Calculated properties

1. cubic SrZrO3: DFT-r2SCAN formation energy -3.60 eV per atom; vs experiment: SrZrO3 (Pnma): formation enthalpy = -1767.3 kJ/mol, or -3.6634 eV/atom (298 K)